Computed values

At the r2SCAN meta-GGA level, Nb6AgAu3 [#38] shows a bulk modulus of 178 GPa.
According to GAM, La4SbS7 [#115] (on the lattice of La4AsS7) has a density of states within about 0.4 eV of the Fermi level of 0.242 states/eV per atom.
At the DFT (PBEsol) level, Mg2AuInS4 [Pmm2] (remark: doubtful) shows an energy relative to the I-42m order of 43.14 meV/atom.
According to r2SCAN meta-GGA, Ba2FeIrO6 [P-3m1] has a net magnetic moment of 0.07 μB per atom.